Computed values

When the reaction Ru(tmm)(CO)3* → Ru(tmm)(CO)2* + CO* on Ru(0001) (tmm: trimethylenemethane) is calculated with harmonic transition-state theory on RPBE//rev-vdW-DF2 (remark: the saddle is mainly another motion than the bond's breaking), the lg(k$_{fwd}$/s⁻¹) at 200 °C is 8.7, the lg(k$_{fwd}$/s⁻¹) at 300 °C is 9.3, the lg(k$_{fwd}$/s⁻¹) at 400 °C is 9.8, the log10 of the reverse rate coefficient in s⁻¹ per surface site at 300 °C, for unit coverages of the reacting species is 0.4 and the log10 γ at 300 °C, γ = reaction probability per gas-surface collision is -0.1.

We ran harmonic transition-state theory on RPBE//rev-vdW-DF2 on the reaction MoCp(CO)3* → Mo(CO)3* + (Cp)* on Mo(110) (remark: DFT didn't follow the whole path) and found that its lg(k$_{fwd}$/s⁻¹) at 200 °C is -17.1, its lg(k$_{fwd}$/s⁻¹) at 300 °C is -11.8, its lg(k$_{fwd}$/s⁻¹) at 400 °C is -8.1 and its log10 of the reverse rate coefficient in s⁻¹ per surface site at 300 °C, for unit coverages of the reacting species is -7.4.

When the reaction Rh(acac)(CO)2* → Rh(acac)(CO)* + CO* on Rh(111) precovered with 1.3 acac per nm² (1.57 nm² cell, acac: acetylacetonate) is calculated with harmonic transition-state theory on optB88-vdW//rev-vdW-DF2 (remark: the same calculation in rev-vdW-DF2 missed its lab check on clean surfaces' barriers; may be too fast, as any rise to the separated fragments isn't counted), the lg(k$_{fwd}$/s⁻¹) at 200 °C is 9.5, the lg(k$_{fwd}$/s⁻¹) at 300 °C is 10.2, the lg(k$_{fwd}$/s⁻¹) at 400 °C is 10.8 and the log10 of the reactive sticking coefficient at 300 °C, neglecting site blocking by the layer is 0.0.